Simulation summary

r²SCAN run on LaBN₂ (space group R3̄c) finished: bulk modulus = 144 GPa
r²SCAN run on In₂GaF₆ (space group C2/m) finished: interband ε2 (3 eV) = 0.36, interband ε2 (5 eV) = 0.48
r²SCAN run on Mg₆Zn₂Ga (space group Immm) finished: nearest neighbours (Zn–Zn) = 2.45 Å, nearest neighbours (Mg–Zn) = 2.68 Å, nearest neighbours (Mg–Ga) = 2.86 Å
r²SCAN run on SmGdO₂Se (space group P3m1) finished: electron mass (in the ab plane) = 0.72 m_e, electron mass (along c) = 0.93 m_e
r²SCAN run on YZn₂Al (space group Cmcm) finished: bulk modulus = 77 GPa
r2SCAN+rVV10 run on rock-salt tin antimonide (space group Fm3̄m) finished: interband ε2 (0.5 eV) = 0.02, interband ε2 (0.75 eV) = 15, interband ε2 (1 eV) = 85, interband ε2 (1.25 eV) = 67, interband ε2 (1.5 eV) = 36, interband ε2 (2 eV) = 24
r2SCAN+U+rVV10 run on C₁₂H₁₆I₃KMnO₁₅ (space group P1) finished: bulk over shear modulus = 2.49, longitudinal sound speed = 3.61 km/s, transverse sound speed = 1.85 km/s, mean sound speed = 2.07 km/s, Debye temperature = 272 K, minimum lattice thermal conductivity = 0.79 W/(m K)
r²SCAN run on Sr₂AlSbS₅ (space group Cmc2₁) finished: electron mass (along a) = 0.25 m_e, electron mass (along b) = 4.5 m_e, electron mass (along c) = 6.0 m_e